* GaSeI in No. 29: r2SCAN+rVV10 formation energy -0.6 eV/atom